Computed values

HISS run on diamond cubic elemental silicon (Fd-3m, #227), Ga–vacancy pair (V_Si–Ga_Si), net spin 1 μB at charge 0 and 2 μB at charge -1 (remark: the spin is unsure; such barriers missed their lab check, and real ones can be far lower) finished: classical barrier for electron capture at charge state 0 (configuration-coordinate diagram) = 0.13 eV
r²SCAN run on monoclinic hafnium dioxide, vacancy–Sn complex (V_O–Sn_Hf), on the O site with 3 Hf neighbours at a mean 2.08 Å, net spin 0 μB at charge +2 and 1 μB at charge +1, in a metastable form at charge +2 (remark: one charge is never the lowest (negative U); the host also self-traps holes; such barriers missed their lab check, and real ones can be far lower) finished: Eb,p (classical, CC diagram, q = +1 before capture) = 0.22 eV, Marcus hole-capture barrier, q = +1 = 0.17 eV
HISS run on beta-Si3N4 (P63/m), Os on Si's site, net spin 1 μB at charge -5 and 0 μB at charge -6 (remark: an unsure charge correction; such barriers missed their lab check, and real ones can be far lower) finished: classical barrier for electron capture at charge state -5 (configuration-coordinate diagram) = 0.01 eV, Marcus electron-capture barrier, q = -5 = 0.01 eV
HISS run on InGaZnO4 (P2/m), vacancy of Ga next to a vacancy of O, with its cations ordered, on the O site with 2 Ga + 2 Zn neighbours at a mean 1.99 Å, net spin 1 μB at charge 0 and 0 μB at charge -1 (remark: from an extrapolated curve; such barriers missed their lab check, and real ones can be far lower) finished: Eb,p (classical, CC diagram, q = -1 before capture) = 0.08 eV
DD-r2SCAN run on monoclinic gallia, H–vacancy complex (H_i–V_O), on the O site with 3 Ga neighbours at a mean 1.91 Å, net spin 1 μB at charge +2 and 0 μB at charge +1, in a metastable form at charge +1 (remark: one charge is never the lowest (negative U); the pair isn't bound at some charges; from an extrapolated curve; such barriers missed their lab check, and real ones can be far lower) finished: classical barrier for electron capture at charge state +2 (configuration-coordinate diagram) = 0.40 eV
DD-r2SCAN run on 4H-SiC (P63mc), Cu on Si's site, on the hexagonal site of Si, net spin 2 μB at charge -1 and 1 μB at charge -2 (remark: from an extrapolated curve; such barriers missed their lab check, and real ones can be far lower) finished: classical barrier for electron capture at charge state -1 (configuration-coordinate diagram) = 1.19 eV
r²SCAN run on alpha-gallium(III) nitride, substitutional Ge impurity at the N site, net spin 2 μB at charge +1 and 1 μB at charge 0 (remark: from an extrapolated curve; such barriers missed their lab check, and real ones can be far lower) finished: classical barrier for electron capture at charge state +1 (configuration-coordinate diagram) = 0.52 eV, Eb,p (classical, CC diagram, q = 0 before capture) = 0.10 eV